HISS run on NbTa2HfC4 (11-20) (space group R3m, no. 160), 6.3-Å-thick slab finished: calculated band gap = 0.00 eV
DFT (LDA) run on CuNiSbS3 (space group P212121), (010) surface, 7.4 Å film finished: ionization energy = 5.28 eV
r2SCAN-L run on Al5Pd6 (space group C2/m, no. 12), cadmium substitutional on palladium (Cd_Pd) (13-fold site), site fraction 1/18 (remark: doubtful: a label or description may not fit the structure that was computed) finished: density of states within about 0.4 eV of the Fermi level = 0.385 states/eV per atom
DFT-PBEsol run on SnInCu (space group F-43m, no. 216) finished: density of states within about 0.2 eV of the Fermi level = 0.362 states/eV per atom, mean Fermi velocity = 11.69 10⁵ m/s, shear modulus (Hill average) = 25.31 GPa, Young's modulus (Hill average) = 68.12 GPa, elastic constant C11 = 114.2 GPa, elastic constant C12 = 53.17 GPa
DFT-HSE06 run on AlAu (space group P-31m, no. 162), thallium substitutional on aluminum (Tl_Al), site fraction 1/18 (remark: doubtful: it includes the strain energy of another functional's geometry) finished: substitution energy = 1.66 eV
r2SCAN+SOC run on ZnCuPtY3Mg3 (space group P3, no. 143) finished: density of states within about 0.4 eV of the Fermi level = 0.724 states/eV per atom
DFT-PBEsol run on Zn (space group R-3m), Cd substituting for Zn (site 1 of 2), 3.7% Cd (remark: doubtful: the result may owe much to the strain of another method's geometry) finished: density of states within about 0.4 eV of the Fermi level = 0.207 states/eV per atom
DFT-r2SCAN run on NiLa2 (space group C2/m, no. 12) (remark: doubtful: it relaxed to a cell whose proportions differ from the given one's by over 8%; without LO-TO splitting) finished: top optical phonon = 122 cm-1